At the r2SCAN level, a F interstitial (F_i) in calcium orthostannate (No. 55) (remark: may include the filling of a band) shows a binding energy of one added F atom of 1.22 eV.
At the r2SCAN level, interstitial F in C49 HfSi2 (Cmcm) shows a binding energy of one added F atom of 0.62 eV, a volume that one added F atom takes up of 15.8 Å³ and a change of the cell's net moment with one F atom added of 0.00 μB.
According to r2SCAN, a F interstitial (F_i) in cubic titanium trialuminide has a binding energy of one added F atom of 1.63 eV, a volume that one added F atom takes up of 13.5 Å³ and a change of the cell's net moment with one F atom added of 0.00 μB.
At the r2SCAN level, a F interstitial (F_i) in Pt5Cu3 (No. 166) shows a binding energy of one added F atom of 0.53 eV, a volume that one added F atom takes up of 8.5 Å³ and a change of the cell's net moment with one F atom added of 0.00 μB.
According to r2SCAN, a F interstitial (F_i) in Sc5HfN4 (No. 12) has a binding energy of one added F atom of 5.35 eV, a volume that one added F atom takes up of -0.2 Å³ and a change of the cell's net moment with one F atom added of 0.00 μB.
According to r2SCAN, a F interstitial (F_i) in V2GaC (No. 194) has a binding energy of one added F atom of 1.48 eV, a volume that one added F atom takes up of 9.6 Å³ and a change of the cell's net moment with one F atom added of 0.00 μB.
According to r2SCAN, a F interstitial (F_i) in Ba4HfO6 (No. 167) has a binding energy of one added F atom of 2.27 eV, a volume that one added F atom takes up of 14.1 Å³ and a change of the cell's net moment with one F atom added of 1 μB.
According to r2SCAN, a F interstitial (F_i) in γ-Ni31Si12 (remark: with the framework broken) has a binding energy of one added F atom of -0.05 eV.